Within LDA, MnFeNi₂ (I4̄m2) is found to have a unit-cell parameter a of 3.424 Å and a c-axis lattice parameter of 6.761 Å.

PdNiAl₃ (P3m1) was studied in LDA, where its unit-cell parameter a equals 4.067 Å and its c-axis lattice parameter equals 5.001 Å.

A gold substitutional on platinum (Au_Pt) in platinum(II) iodide (PtI₂) (P1̄) (1 out of 12) was studied in PBEsol, where its unit-cell parameter a equals 6.763 Å, its lattice parameter b equals 6.898 Å, its c-axis lattice parameter equals 8.591 Å, its doped-site bond distance d_avg, averaged over the 4 nearest neighbours equals 2.756 Å and its relative change in volume per atom equals 0.378 %.

O substituting for N (3-fold site) in V2SiN2S2 (P-6m2) (under -2.4% of biaxial strain in the (0001) plane (on the ordered crystal's own axes), 1 in 8) was studied in PBE, where its unit-cell parameter a equals 2.948 Å, its c-axis lattice parameter equals 10.30 Å, its doped-site bond distance d_avg, averaged over the 3 nearest neighbours equals 1.740 Å and its relative change in volume per atom equals -1.467 %.

Within PBE, ordered Mg₀.₅Zn₀.₅O (P3m1) is found to have a unit-cell parameter a of 3.296 Å, a c-axis lattice parameter of 10.43 Å, a crystal density of 4.118 g/cm³, a mean nearest-neighbor separation of 1.995 Å and a shortest interatomic distance of 1.982 Å.

Ir2PtPdSi4 (Pm) was studied in PBEsol, where its unit-cell parameter a equals 5.422 Å, its lattice parameter b equals 3.524 Å and its c-axis lattice parameter equals 6.027 Å.

Within r2SCAN, Zr₄GeSb₇ (Pm) is found to have a unit-cell parameter a of 7.331 Å, a lattice parameter b of 3.987 Å and a c-axis lattice parameter of 9.661 Å.

Within PBEsol, Ni2GaAs (Pmc21) is found to have a unit-cell parameter a of 3.515 Å, a lattice parameter b of 5.676 Å, a c-axis lattice parameter of 5.285 Å, a crystal density of 8.254 g/cm³, a mean nearest-neighbor separation of 2.329 Å and a shortest interatomic distance of 2.297 Å.

Within PBEsol, an arsenic substitutional on nitrogen (As_N) (next to 4 Hf and 2 Ti) in ordered Hf₀.₅Ti₀.₅N (P4/mmm) (dopant: As, 12.5%) is found to have a unit-cell parameter a of 3.220 Å, a c-axis lattice parameter of 4.434 Å, a doped-site bond distance d_avg, averaged over the 6 nearest neighbours of 2.421 Å and a relative change in volume per atom of 9.772 %.

Within r2SCAN, TiSiC₂ (Cm) is found to have a unit-cell parameter a of 26.36 Å, a lattice parameter b of 3.199 Å and a c-axis lattice parameter of 5.566 Å.

Se substituting for Te in TeS3 (Im-3m) (1 in 8) was studied in PBE, where its unit-cell parameter a equals 5.490 Å, its doped-site bond distance d_avg, averaged over the 6 nearest neighbours equals 2.642 Å and its relative change in volume per atom equals -1.056 %.

YScTa₂O₈ (P2) was studied in PBE, where its unit-cell parameter a equals 4.980 Å, its lattice parameter b equals 5.777 Å and its c-axis lattice parameter equals 5.235 Å.

ZrSnS₂Se₂ (P3m1) was studied in PBE+D3(BJ), where its unit-cell parameter a equals 3.706 Å and its c-axis lattice parameter equals 11.88 Å.

Within PBEsol, CdSnSb₂ (P3m1) is found to have a unit-cell parameter a of 4.605 Å, a c-axis lattice parameter of 7.494 Å, a crystal density of 5.727 g/cm³, a mean nearest-neighbor separation of 2.786 Å and a shortest interatomic distance of 2.729 Å.

Within PBEsol, YSc₂InN₄ (I4̄m2) is found to have a unit-cell parameter a of 4.629 Å and a c-axis lattice parameter of 9.238 Å.

In substituting for Sb in Hf6NiSb2 (P31m) (1 in 6) was studied in PBE, where its unit-cell parameter a equals 7.747 Å, its c-axis lattice parameter equals 3.608 Å, its doped-site bond distance d_avg, averaged over the 9 nearest neighbours equals 3.001 Å and its relative change in volume per atom equals 0.224 %.

Within PBE, an antimony substitutional on selenium (Sb_Se) in a sheet of tungsten diselenide (WSe₂) (biaxially strained in plane by +1%, doped at 1 in 24) is found to have a unit-cell parameter a of 3.355 Å, an out-of-plane distance between the outermost atoms of 3.684 Å, a doped-site bond distance d_avg, averaged over the 3 nearest neighbours of 2.785 Å and a ΔA_atom/A_atom of 0.000 %.

In₃Al₅GaN₉ (P31m) (pair arrangement: intermediate) was studied in PBE, where its unit-cell parameter a equals 5.679 Å, its c-axis lattice parameter equals 16.09 Å and its shortest Ga–Ga distance equals 4.971 Å.

Within PBE, a copper substitutional on nickel (Cu_Ni) (next to 2 Ni, 2 Pt and 6 Si) in PtNiSi₂ (Pmc2₁) (dopant: Cu, 25%) is found to have a unit-cell parameter a of 3.533 Å, a lattice parameter b of 11.70 Å, a c-axis lattice parameter of 5.429 Å, a doped-site bond distance d_avg, averaged over the 10 nearest neighbours of 2.606 Å and a relative change in volume per atom of 1.343 %.

Within PBE, ordered HfGe₀.₅Si₀.₅O₄ (I4̄) is found to have a unit-cell parameter a of 4.841 Å and a c-axis lattice parameter of 10.59 Å.

A scandium substitutional on yttrium (Sc_Y) in YAuCu₄ (F4̄3m) (1 out of 4) was studied in PBE, where its unit-cell parameter a equals 7.108 Å, its doped-site bond distance d_avg, averaged over the 16 nearest neighbours equals 2.943 Å and its relative change in volume per atom equals -1.592 %.

ordered Cd₀.₈Hg₀.₂Te (I4̄) was studied in PBEsol, where its unit-cell parameter a equals 10.26 Å and its c-axis lattice parameter equals 6.500 Å.

Within PBE, ordered SiTe₀.₅S₁.₅ (C2) is found to have a unit-cell parameter a of 10.45 Å, a lattice parameter b of 5.747 Å and a c-axis lattice parameter of 6.145 Å.

Within PBEsol, FeRu (P4/mmm) (remark: doubtful) is found to have a unit-cell parameter a of 2.570 Å, a c-axis lattice parameter of 3.547 Å, a crystal density of 11.13 g/cm³, a mean nearest-neighbor separation of 2.539 Å and a shortest interatomic distance of 2.539 Å.